DFT results

We ran ωB97M-V/C-PCM//B3LYP-D4 on Si–Si bond cleavage in the silicon cluster model SiH<sub>3</sub>-SiH<sub>3</sub> by HF in water (1 further explicit water, etchant at 1 mol/L, direct path with no adduct) (remark: this method missed its lab check; a structure keeps a stray imaginary mode) and found that its Gibbs energy of activation Δ‡G at 25 °C referenced to the separated reactants (Si–F bond making, Si–Si bond breaking, 2 hydrogen transfers) is 173.1 kJ mol⁻¹.
We ran r2SCAN-D4/SMD//B3LYP-D4 on Ge-Ge bond oxidation by aqueous peracetic acid (Ge cluster model GeH<sub>2</sub>(GeH<sub>3</sub>)-GeH<sub>3</sub>) (3 further explicit waters, etchant at 1 mol/L, one-step oxidation) (remark: this method missed its lab check) and found that its ΔG‡ relative to separated reactants for 2 Ge-O bonds forming, Ge-Ge bond breaking, O-O bond breaking and H transfer, 25 °C is 87.1 kJ mol⁻¹.